Simulation summary

crystal	space group	theory	remark	cell volume per atom [Å³/atom]
GaInN3Y	P2_1, monoclinic	PET-OMat-S+D3(BJ) (machine-learned potential)	-	14.8
Al3AsGa2PSb3	C2, monoclinic	PBEsol	doubtful: it relaxed to a cell whose proportions differ from the given one's by over 8%	25.8
Ti5NbIr6	Immm	MACE-MPA-0 (machine-learned potential)	-	15.1
Hg2Mg4SSe5	Cm, monoclinic	PBEsol	-	26.4